Computed values

a-InGaZnO (In:Ga:Zn = 2:1:2), O atom (neighbours Ga at 1.84 Å (which has 4 O), Zn at 1.87 Å (3 O), Zn at 1.91 Å (4 O); 3.33 Å from the defect) at an O vacancy (charge 0; the missing O was bonded to 2 In and 1 Zn; nearest metals In at 1.9 Å, Zn at 2.3 Å, Zn at 2.6 Å, In at 2.7 Å and Zn at 3.2 Å), broadened by 1 eV, energy scale aligned to the experimental peak of ZnO by r2SCAN with a full core hole (remark: such values missed their lab check; a learned potential made the glass; it may ionize in a larger cell) => photon energy at which the O K-edge absorption cross section first reaches 0.25 Mb 532.12 eV, E_centroid (O K-edge XAS, 528–548 eV) 538.92 eV, O K-edge XAS peak position (1st of 5 peaks) 534.1 eV, hν at the 2nd of 5 O K-edge absorption maxima 535.7 eV, O K-edge XANES peak position (peak 3 of 5) 537.7 eV, O K-edge XANES peak energy (peak 4 of 5) 540.0 eV
p(2×2) asymmetric-dimer phase of clean Si0.5Ge0.5(100), C atom (in C4H10AlO; bonded to H, O and 2 C) of reacted AlMe2(OiPr) (split into C4H10AlO (on Ge and Si) and CH3 (on Si)), surface concentration Γ = 0.82 nm⁻² by r2SCAN on r2SCAN+rVV10 geometries (remark: one random arrangement of the alloy; other products may be lower; less sure, as electrons probably drifted into a level that the hole pulls down) => C Bader charge (core-hole state, incl. hole charge) -0.64 e, number of electrons gained by the adsorbate on core-hole formation from Bader analysis, which overestimates the charge transfer 0.28